DFT results

| compound | space group | case | expt. | functional | remark | result |
|---|---|---|---|---|---|---|
| Ga7NAs6 | R3 | using the Al7NAs6 cell parameters | - | GW (G0W0@r2SCAN) | - | computed VBM–CBM gap 1.3 eV |
| GaB3As3Sb | Cm | - | - | r²SCAN | - | minimum optical phonon frequency ω_min at the Γ point (imaginary modes negative) 35.22 cm-1 |
| CaBiO2Cl | Cmcm | - | - | PET-MAD-S 1.6 (machine-learned potential) | without LO-TO splitting | maximum zone-center phonon frequency (no LO-TO splitting) 581 cm-1 |
| rhombohedral BaTiO3 | R3m | uniaxially strained by +1% along [11-20] | unstrained BaTiO3 (P4mm): band gap 3.25 eV | evGW0@r2SCAN | - | computed VBM–CBM gap 4.2 eV |
| Sc6Bi2SbS3 | C2/m | - | - | r²SCAN | - | density of states within about 0.4 eV of the Fermi energy 0.474 states/eV per atom; highest zone-center phonon frequency of the computed cell 295.9 cm-1; enthalpy of mixing ΔH_mix from the R-3m end members Sc2BiS and Sc2SbS 1.361 meV/atom |
| Ba3SiS4O | R3m | - | - | HSE06 | - | mean atomic volume 28 A^3/atom |
| Mg3Hg2Se5 | I-4m2 | - | - | r²SCAN | - | electron effective mass 0.15 m₀ |
| Ir5Ni | P4/mmm | under biaxial strain of -2% in the (110) plane | - | HSE06 | without LO-TO splitting | maximum zone-center phonon frequency (no LO-TO splitting) 297 cm-1 |